{"formula": "the reactant complex of the gas-phase abstraction Si(CH3)3(N(CH3)2) + O → Si(CH2)(CH3)2(N(CH3)2) + OH", "case": "triplet", "xc": "ωB97X-D3(BJ)", "C-H distance (bond that the reaction breaks) [Å]": 1.10, "C-H Mayer bond order (bond that the reaction breaks)": 0.92, "O-H distance (bond that the reaction forms) [Å]": 2.74, "O-H Mayer bond order (bond that the reaction forms)": 0.00}
{"formula": "crystalline SiO₂ in the α-cristobalite form, (101) face, with 4.9 F atoms/nm²", "case": "ligand transfer F* + AlF(CH3)2 → CH3* + AlF2(CH3), which hands CH3 to a top Si atom (originally bonded to 3 O and 1 F), lateral cell area of 1.63 nm²", "xc": "r²SCAN+rVV10", "length of the new C-Si bond in the product [Å]": 1.83}
{"formula": "amorphous In-Zn-O with In:Zn = 1:1", "case": "O atom (bonded to 3 In and 1 Zn; 3.63 Å from the defect) at an O vacancy (charge +2; the missing O was bonded to 3 In and 1 Zn; nearest metals In at 2.0 Å, Zn at 2.2 Å, In at 2.4 Å, In at 2.5 Å and In at 3.5 Å)", "xc": "LAK on r²SCAN geometries", "remark": "such values missed their lab check; a learned potential made the glass", "quadrupole coupling C_Q of ¹⁷O [MHz]": -1.47}
{"formula": "amorphous In-Ga-O with In:Ga = 2:1", "case": "O atom (bonded to 3 In and 1 Ga at 1.83 to 2.36 Å), non-defective cell, melt-quench realization 7", "xc": "LAK on r²SCAN geometries", "remark": "such values missed their lab check; a learned potential made the glass", "quadrupole coupling C_Q of ¹⁷O [MHz]": 4.04}
{"formula": "MoSi₂", "sg": "I4/mmm", "case": "randomly distributed substitutional Mo on Si sites, defect concentration 9% on the Si sublattice, 5.8 per 100 sites overall, FM starting configuration", "xc": "GGA-PBEsol", "remark": "relaxed without spin", "mean size of an atom's magnetic moment [μB]": 0.00, "largest size of an atom's magnetic moment [μB]": 0.00}
{"formula": "H-passivated Ge(100)-2×1 surface made up of H–Ge–Ge–H dimers", "case": "band of the C-C stretch of CH3 bonded to C (mixed with the rock of CH3 bonded to C; the higher in wavenumber of 2 such; one mode per cell) at the reacting site after the step Ge-H* + Hf(NEtMe)4 → Ge-Hf(NEtMe)3* + HNEtMe, lateral cell size 1.3 nm²", "xc": "GGA-PBEsol", "remark": "not checked against measurements; the product may have lower forms", "infrared intensity (per cell, field normal to the surface) [km/mol]": 0.4}
{"formula": "Si(100)-(2×1), with one H on each dimer atom", "case": "band of the Si-B stretch of BH bonded to B and Si (mixed with the motion of the slab's own bonds; one mode per cell) at the reacting site after the step Si-H* + B2H6 → Si-B2H5* + H2, 1.2 nm² cell", "xc": "rev-vdW-DF2", "remark": "the product may have lower forms", "mean length of the stretching bonds [Å]": 2.021}
{"formula": "the aqueous cleavage of the Ge-Si bond of GeH(SiH3)(OH)-SiH3 (a cluster model of SiGe) by OH⁻ with N(CH3)4⁺", "case": "3 further explicit waters, etchant at 1 mol/L, its parts already together, direct path with no adduct", "xc": "ωB97M-V/SMD//B3LYP-D4", "remark": "this method missed its lab check", "Gibbs energy of the reactant complex relative to the separated reactants (25 °C) [kJ/mol]": 4.8, "Gibbs energy of the first transition state relative to the separated reactants (Ge-O forms and Ge-Si breaks, 25 °C) [kJ/mol]": 79.6, "Gibbs energy of the intermediate relative to the separated reactants (with the bond broken and a new group on the center, 25 °C) [kJ/mol]": 63.8, "Gibbs energy of the second transition state relative to the separated reactants (H transfer, 25 °C) [kJ/mol]": 80.6, "Gibbs energy of the product complex relative to the separated reactants (25 °C) [kJ/mol]": -7.7}
{"formula": "AlN", "case": "B_Al-Nᵢ associate, charge +2, spin 1/2, about Cs symmetry, nucleus: N with 2 N at 1.40 to 1.41 Å and 1 B at 1.45 Å, part of the defect and with the most spin", "xc": "HSE", "principal ¹⁴N hyperfine value (smallest in size) [MHz]": 4.59, "principal ¹⁴N hyperfine value (middle in size) [MHz]": 4.78, "principal ¹⁴N hyperfine value (largest in size) [MHz]": 110, "core-polarization part of the isotropic ¹⁴N hyperfine coupling [MHz]": -35.6}
{"formula": "bare α-Al2O3(0001)", "case": "band of the antisymmetric C-H stretch of CH3 bonded to Si (mixed with the antisymmetric C-H stretch of CH3 bonded to N; 4 modes per cell) at the reacting site after the step SiMe2(NMe2)2 → SiMe2(NMe2)* + NMe2*, 1.4 nm² cell", "xc": "r²SCAN+rVV10", "remark": "other bonds also changed, which the equation doesn't show; the product may have lower forms", "mean length of the stretching bonds [Å]": 1.094, "Cartesian force constant between the bond's two atoms (along the bond) [eV/Å²]": 30.0}
{"formula": "clean rutile TiO₂ (110) surface", "case": "ordered monolayer of the carboxylic acid C13H23F3O2 (R-COOH → RCOO* + H*, R = 12,12,12-trifluorododecyl, H* on a surface anion), molecular coverage 2.61 nm⁻², 1 per periodic cell", "xc": "r²SCAN+rVV10 on rev-vdW-DF2 geometries", "remark": "not checked against measurements; sensitive to the slab's thickness", "reaction energy per molecule (from the uncoated surface and the gas, negative if favourable) [eV]": -2.88}
{"formula": "ordered Hf₀.₅Zr₀.₅O₂", "sg": "Pc", "case": "F_O-Hᵢ associate, on the O sublattice with 1 Hf and 2 Zr neighbours, average bond length 2.11 Å, total magnetization 0 μB for q = 0 and 1 μB for q = -1", "xc": "r²SCAN", "remark": "one charge is never the lowest (negative U); the host also self-traps holes; such energies were too low in their lab check", "vertical emission energy if radiative (hole capture at charge -1) [eV]": 3.37}
{"formula": "amorphous In-Ga-O with In:Ga = 1:2", "case": "O atom (bonded to 1 In and 2 Ga; 2.50 Å from the defect) at interstitial H (charge -1; as H on metal; nearest metals In at 1.8 Å, Ga at 2.3 Å, Ga at 2.5 Å, In at 3.0 Å and In at 3.1 Å)", "xc": "HSE06 on r²SCAN geometries", "remark": "such values missed their lab check; a learned potential made the glass; usually not the lowest form at this charge", "quadrupole coupling C_Q of ¹⁷O [MHz]": 7.14}
{"formula": "amorphous InGaZnO4 (cooled at 270 K/ps)", "case": "O atom (of a hydroxyl; neighbours Zn at 1.97 Å (which has 4 O), Zn at 2.06 Å (4 O), Ga at 2.10 Å (5 O); H at 0.984 Å; 0.98 Å from the defect) at interstitial H (charge +1; as a hydroxyl; nearest metals Zn at 2.3 Å, Zn at 2.5 Å, Ga at 2.7 Å, Ga at 3.0 Å and In at 3.0 Å)", "xc": "r²SCAN with half a core hole", "remark": "such values missed their lab check; a learned potential made the glass", "shift of the onset of the O K-edge absorption (relative to the same atom without the defect) [eV]": 2.21, "shift of the centroid of the O K-edge absorption (relative to the same atom without the defect) [eV]": 0.76}
{"formula": "(111) surface of SrF₂", "case": "reaction Sr* + en(g) → Sr(en)* (en = ethylenediamine) at a top Sr atom (originally bonded to 7 F), lateral cell area of 1.29 nm²", "xc": "ωB97M-V//r²SCAN+rVV10", "remark": "not checked against measurements", "reaction energy of the ligand's uptake [eV]": -0.89}
{"formula": "gallium dangling bond back-bonded to three nitrogen atoms near the interface of SiO₂ on polar Al₀.₂₅Ga₀.₇₅N faces", "case": "0.6 Å into the Al0.25Ga0.75N from interface 1, the metal face, (0001), of Al0.25Ga0.75N against SiO2, total charge 0, reaction: among the atoms of Ga-H + HF, a step that breaks Ga-H and F-H and forms Al-F and H-H", "xc": "r²SCAN", "remark": "one path at one site in one model; a more direct path may be much lower; an end point may not be fully relaxed; not checked against measurements", "energy of the transition state relative to the neutral passivated site alone and HF in the gas [eV]": -0.60}